Computed values

* CuCr3O8 [C2/m]: HSE06 hybrid DFT calculated minimum vertical gap between the valence and conduction bands 0.96 eV
* YNb2Pd9 [P4/mmm, #123]: r2SCAN+SOC Nb orbital moment for magnetization along the c axis -0.040 μ_B
* Ag3BiO3 [I41], Sn on Bi's site, site 8b at 0.1 0.78 0.63, in equilibrium with the phases into which the crystal would decompose: r2SCAN with HSE06 band edges energy of formation for net charge +1 with the electron chemical potential at the VBM 0.57 eV
* Ir2Zn5 [C2/c, #15], 193Ir Mössbauer spectrum: r2SCAN meta-GGA Ir Mössbauer ΔE_Q -1.73 mm/s, main component V_zz of the EFG tensor at Ir -9.84 ×10²¹ V/m², EFG asymmetry (Ir) 0.96
* TiFeRh4Zn2 [P4/mmm]: r2SCAN+SOC Fe orbital moment for magnetization along the c axis 0.058 μ_B, Rh orbital moment for magnetization along the c axis 0.020 μ_B, m_orb(Fe) for M ∥ a 0.061 μ_B, m_orb(Rh) for M ∥ a 0.018 μ_B
* pyrite-type GeN2 [Pa-3, #205], neutral Ge vacancy (V_Ge), Ge-rich conditions: r2SCAN meta-GGA total magnetic moment change ΔM 0.0 μ_B
* CrVMo2O6 [R3]: r2SCAN meta-GGA Néel point 338 K, magnetic transition temperature (MFA) 606 K
* Cr2TaO6 [P-31m, #162]: HSE06 hybrid DFT calculated bandgap energy 0.48 eV
* orthorhombic Y2TiO5, Y self-interstitial (Y_i): r2SCAN with HSE06 band edges (remark: further charges may be stable) number of unpaired electrons (q = +1) 2
* AgOsF6 [R-3, #148], 189Os Mössbauer spectrum: r2SCAN meta-GGA eQV_zz(Os) -0.62 mm/s, main component V_zz of the EFG tensor at Os -0.88 ×10²¹ V/m², EFG asymmetry (Os) 0.09
* schafarzikite-type ZnSb2O4, Te atom occupying a Sb lattice site (Te_Sb): r2SCAN with HSE06 band edges (remark: further charges may be stable) (+/−) thermodynamic transition level above the valence band edge 2.72 eV, (+/−) thermodynamic transition level below the conduction band edge 0.91 eV
* SrCu2O3 [Cmmm, #65], Cu 2p core level, reference: copper, in space group 225: r2SCAN meta-GGA (remark: Divalent Cu's line probably comes out about 2 eV too low, so even the shift's sign may be wrong) core-electron binding energy (CEBE) measured from the VB top 931.62 eV, BE shift -1.08 eV, final-state screening contribution to the chemical shift -0.91 eV
* V12CrAl3 [Pmmm]: r2SCAN meta-GGA mean Cr spin magnetic moment including the spin polarization it induces 1.73 μ_B
* GaGeS [R-3m, #166]: HSE06+SOC S_undoped(300 K) -176 μV/K
* ScVTe2O8 [P2_1/c, #14], Sb atom occupying a Te lattice site (Sb_Te), at (0.21, 0.66, 0.07) on a 4e lattice site: DD-RSH-CAM (+/−) thermodynamic transition level above the valence band edge 1.99 eV, (+/−) thermodynamic transition level below the conduction band edge 3.12 eV
* HgPuBr6 [C2/m, #12]: r2SCAN+rVV10 main component V_zz of the EFG tensor at Hg 22.7 ×10²¹ V/m², EFG asymmetry (Hg) 0.02, Hg quadrupolar coupling magnitude 212 MHz, position of the highest-frequency peak in the mercury NQR spectrum 106 MHz